Simulation summary

r²SCAN+rVV10 predicts that In4GaBr5 (space group I4/m) has an average partial charge on indium by Bader partitioning of 0.71 e, an average partial charge on gallium by Bader partitioning of 0.66 e and an average partial charge on bromine by Bader partitioning of -0.70 e.
r²SCAN+rVV10 predicts that C6H10N4O6 (space group C2/c) has an average partial charge on carbon by Bader partitioning of 0.10 e, an average partial charge on hydrogen by Bader partitioning of 0.35 e, an average partial charge on oxygen by Bader partitioning of -0.58 e and an average partial charge on nitrogen by Bader partitioning of -0.16 e.
r2SCAN predicts that Y7Co2Bi2 (space group Imm2) has an average partial charge on yttrium by Bader partitioning of 1.27 e, an average partial charge on cobalt by Bader partitioning of -2.70 e and an average partial charge on bismuth by Bader partitioning of -1.76 e.
r²SCAN+U+rVV10 gives Mn(BF4)2 (space group No. 12) an average partial charge on manganese by Bader partitioning of 1.71 e, an average partial charge on boron by Bader partitioning of 2.52 e and an average partial charge on fluorine by Bader partitioning of -0.84 e.
r2SCAN predicts that TlSbO4 (space group No. 65) has an average partial charge on thallium by Bader partitioning of 1.76 e, an average partial charge on antimony by Bader partitioning of 3.04 e and an average partial charge on oxygen by Bader partitioning of -1.20 e.
r²SCAN+rVV10 gives CsMg3ZnAs3 (space group Pmm2) an average partial charge on cesium by Bader partitioning of 0.77 e, an average partial charge on magnesium by Bader partitioning of 1.59 e, an average partial charge on zinc by Bader partitioning of 0.41 e and an average partial charge on arsenic by Bader partitioning of -1.99 e.
r2SCAN gives Sc3NiN (space group No. 63) an average partial charge on scandium by Bader partitioning of 1.42 e, an average partial charge on nickel by Bader partitioning of -2.27 e and an average partial charge on nitrogen by Bader partitioning of -2.00 e.
r2SCAN gives SrFeTa2N4 (space group No. 63) an average partial charge on strontium by Bader partitioning of 1.45 e, an average partial charge on iron by Bader partitioning of 0.81 e, an average partial charge on tantalum by Bader partitioning of 2.28 e and an average partial charge on nitrogen by Bader partitioning of -1.71 e.